Computed values

ωB97M-V//ωB97X-D3(BJ) gives the gas-phase protolysis Ti(N(CH3)2)3Cp + CH3OH → Ti(N(CH3)2)3(CH3O) + CpH (remark: this method missed its lab check on activation energies; part of the path wasn't followed, so the barrier may be higher) an enthalpy of activation at 298 K (singlet pathway, from separated reactants) of 64.9 kJ mol⁻¹.
r²SCAN-D4//ωB97X-D3(BJ) predicts that the gas-phase addition Mo((CH3)3CN)2Cl2 + SiH2Cl2 → Mo(SiH2ClNC(CH3)3)((CH3)3CN)Cl3 (remark: not checked against measurements; part of the path wasn't followed, so the barrier may be higher) has an enthalpy of activation at 298 K (singlet pathway, from separated reactants) of 59.4 kJ mol⁻¹.